Calculations on an O atom (bonded to 3 In and 1 Ga; 3.02 Å from the defect) at interstitial H (charge -1; as a hydroxyl; nearest metals In at 2.5 Å, In at 2.5 Å, In at 2.7 Å, Zn at 2.8 Å and Zn at 2.8 Å) in InGaZnO$_4$ (amorphous, quench rate = 3 K/ps) with LAK on r²SCAN geometries (remark: such values missed their lab check; a learned potential made the glass; it may ionize in a larger cell; metals trap two of the electrons, and in HSE06 such forms are almost never as stable as charge +1; includes a lasting rearrangement of the glass) yield a ¹⁷O quadrupole coupling C_Q (eQV_zz/h) of -2.27 MHz.
Calculations on an O atom (bonded to 4 In; 2.29 Å from the defect) at interstitial H (charge -1; as H on metal; nearest metals In at 1.9 Å, In at 1.9 Å, In at 2.5 Å, In at 2.8 Å and Zn at 3.3 Å) in amorphous phase of In-Ga-Zn-O with 5:1:3 cation stoichiometry with r2SCAN meta-GGA (remark: such values missed their lab check; a learned potential made the glass; usually not the lowest form at this charge; the sign means little, as η is near 1) yield a ¹⁷O quadrupole coupling C_Q (eQV_zz/h) of 3.30 MHz and an EFG tensor asymmetry of 0.98.
Calculations on an O atom (bonded to 1 Ga and 2 Zn at 1.83 to 1.93 Å) in amorphous Ga-Zn oxide (Ga:Zn = 1:1) (defect-free, quenched sample 2) with r²SCAN with semicore states (remark: such values missed their lab check; a learned potential made the glass) yield a ¹⁷O quadrupole coupling C_Q (eQV_zz/h) of 5.02 MHz.
With r2SCAN meta-GGA, we obtain for an O atom (bonded to 3 In and 1 Ga at 1.97 to 2.20 Å) in amorphous In-Ga-Zn oxide (In:Ga:Zn = 10:1:1) (defect-free, quenched sample 3) (remark: such values missed their lab check; a learned potential made the glass; the sign means little, as η is near 1) a ¹⁷O quadrupole coupling C_Q (eQV_zz/h) of -1.49 MHz and an EFG tensor asymmetry of 0.91.